DFT results

CCHCHCC adsorbed on the Ir (211) facet | rev-vdW-DF2 | minimum bond length from adsorbed-species carbon to surface iridium: 2.01 Å | d_C–C of the adsorbed species: 1.45 Å | C-H bond length of the adsorbed species: 1.09 Å